Computed values

When MgScPt (space group Pnma) is calculated with GGA-PBEsol (remark: without LO-TO splitting), the highest zone-center phonon is 307 cm-1.